First-principles data

AlGaInN3 (space group P3m1) / DFT-PBEsol / reciprocal of the direction-averaged inverse hole effective mass: 0.462 m_0 / modulus of rigidity (Hill average): 80.98 GPa / Young's modulus (Voigt–Reuss–Hill average): 209.4 GPa / elastic constant C11: 282.7 GPa / elastic constant C12: 112.1 GPa
Al2GaN3 (space group P3m1), +4.5% shear strain between [11-20] and [1-100] / DFT-PBE / reciprocal of the direction-averaged inverse hole effective mass: 0.566 m_0 / energy difference ΔE with respect to the unstrained lattice: 9.112 meV per atom / stress in shear: 5.763 GPa
TaBiPb2O6 (space group Amm2) / GLLB-SC / reciprocal of the direction-averaged inverse hole effective mass: 0.755 m_0
h-BN (space group P63/mmc) / DFT (LDA) (remark: doubtful) / reciprocal of the direction-averaged inverse hole effective mass: 0.931 m_0
TaLuO4 (space group P-4m2) / rSCAN / reciprocal of the direction-averaged inverse hole effective mass: 1.451 m_0
Al4As3Sb (space group Cm), +1.5% biaxial strain in the (010) plane / DFT-PBEsol / reciprocal of the direction-averaged inverse hole effective mass: 0.209 m_0 / energy difference ΔE with respect to the unstrained lattice: 4.516 meV per atom / average of the two in-plane principal stresses (tension taken as positive): 1.990 GPa
TiHfN2O (space group Cm) / DFT (r2SCAN) / reciprocal of the direction-averaged inverse hole effective mass: 0.819 m_0
ZrHfS4, 2D sheet / DFT (r2SCAN) / reciprocal of the direction-averaged inverse hole effective mass: 0.276 m_0